Calculated properties

- LaMg8Cu4 in I4/mmm: DFT (r2SCAN) energy of formation -0.09 eV/atom